Simulation summary

At the PBEsol level, a neutral Nb vacancy in NbWB4 (P-6m2) (48-atom cell) shows a DOS near EF (about ±0.4 eV) of 0.235 states/eV per atom.
According to optB88-vdW, a neutral Sn vacancy in TaSnSe4 (P-3m1) (24-atom cell) has a DOS near EF (about ±0.4 eV) of 0.628 states/eV per atom.
According to PBE, a 2D sheet of InFe3O4Cl4 (remark: not the ground state; doubtful) has a DOS near EF (about ±0.4 eV) of 0.473 states/eV per atom and a spin polarisation of the electronic states near the Fermi level of -45.44 %.
At the r2SCAN level, the point defect V_Al⁰ (10-fold site) in Ca2Al3As3 (P4mm) (32-atom cell) shows a DOS near EF (about ±0.4 eV) of 0.296 states/eV per atom.